## bixbyite indium sesquioxide (space group #206), vacancy–titanium complex (VIn–TiIn), charge -1, spin 1/2, on the In site with 6 O at a mean 2.18 Å and the In site with 6 O at a mean 2.19 Å, about C1 symmetry, nucleus: In with 6 O at 2.11 to 2.23 Å, 2.23 Å from the atom with the most spin
HSE06 hybrid DFT results
remark: this charge is never the stable one; the isotropic part lacks core polarization
A(¹¹⁵In) principal value (smallest in magnitude): -142 MHz
indium-115 hyperfine tensor eigenvalue with the second-largest absolute value: -143 MHz
principal ¹¹⁵In hyperfine coupling constant of largest magnitude: -143 MHz

## indium gallium zinc oxide (InGaZnO4) (space group #10), vacancy–tungsten complex (VIn–WIn), Ga and Zn ordered in rows, charge +1, spin 1/2, on the In site with 6 O at a mean 2.19 Å and the In site with 6 O at a mean 2.19 Å, about C1 symmetry, nucleus: In with 6 O at 2.09 to 2.28 Å, 2.23 Å from the atom with the most spin
HSE06 hybrid DFT results
remark: the isotropic part lacks core polarization
A(¹¹⁵In) principal value (smallest in magnitude): -71.4 MHz
indium-115 hyperfine tensor eigenvalue with the second-largest absolute value: -72.3 MHz
principal ¹¹⁵In hyperfine coupling constant of largest magnitude: -78.2 MHz